Computed values

r²SCAN gives tetragonal ZnPt5As (P4/mmm) (remark: without LO-TO splitting) a highest Γ-point phonon frequency of 230 1/cm.